Simulation summary

| crystal | space group | functional | average plasma frequency [eV] |
|---|---|---|---|
| Fe2Co3Ga | P-3m1 | r²SCAN, from the Fermi surface | 5.38 |
| TaCoSi | Pnma | r²SCAN, from the Fermi surface | 1.48 |
| Ti6Co7Al16 | Fm-3m | r²SCAN, from the Fermi surface | 1.69 |
| FeRh5Al4 | P4/mmm | r²SCAN, from the Fermi surface | 3.97 |
| Pr2Cu5Al5 | Pmmm | r²SCAN, from the Fermi surface | 3.79 |
| RuIr2 | P-3m1 | r²SCAN, from the Fermi surface | 9.53 |
| WMn2Ni9 | P4/mmm | r²SCAN, from the Fermi surface | 2.79 |
| Mn4Al3 | C2/m | r²SCAN, from the Fermi surface | 3.05 |
| CrB-type ThIr | - | r²SCAN, from the Fermi surface | 5.56 |
| MoIr2 | Pnma | r²SCAN, from the Fermi surface | 3.80 |
| YCu4Al8 | I4/mmm | r²SCAN, from the Fermi surface | 4.41 |
| HfFeAl | Cmcm | r²SCAN, from the Fermi surface | 2.01 |
| FeAl5 | I4/mcm | r²SCAN, from the Fermi surface | 2.68 |
| CaTi4Rh5 | P4/mmm | r²SCAN, from the Fermi surface | 3.01 |
| VRh | Cmmm | r²SCAN, from the Fermi surface | 3.53 |
| NdLu2Ni9 | R-3m | r²SCAN, from the Fermi surface | 2.75 |
| BaNi2Al9 | P6/mmm | r²SCAN, from the Fermi surface | 3.97 |
| CaCu5-type LaCu5 | P6/mmm | r²SCAN, from the Fermi surface | 5.09 |
| Tb2Ni2Al | Cmmm | r²SCAN, from the Fermi surface | 4.46 |
| Y2AsS | R-3m | r²SCAN, from the Fermi surface | 4.99 |
| CaSc2Ti2Rh5 | P4/mmm | r²SCAN, from the Fermi surface | 3.63 |
| YNi5Al7 | Imm2 | r²SCAN, from the Fermi surface | 2.66 |
| MnRh6Zn5 | Cmmm | r²SCAN, from the Fermi surface | 3.59 |
| Sc5TiN6 | C2/m | r²SCAN, from the Fermi surface | 3.95 |
| La2Ni4ZnGe3 | P-4m2 | r²SCAN, from the Fermi surface | 3.78 |
| Zr5Al3 | I4/mcm | r²SCAN, from the Fermi surface | 2.25 |
| Ti2Ni3Be | P6_3/mmc | r²SCAN, from the Fermi surface | 3.61 |
| La3Cu9Al2 | Immm | r²SCAN, from the Fermi surface | 3.48 |
| Fe2Al3 | I4/mmm | r²SCAN, from the Fermi surface | 2.97 |
| TbCu4Al8 | I4/mmm | r²SCAN, from the Fermi surface | 4.44 |
| Ni4Cu3Si | I4/mmm | r²SCAN, from the Fermi surface | 5.39 |
| LuIrCu | Imma | r²SCAN, from the Fermi surface | 4.02 |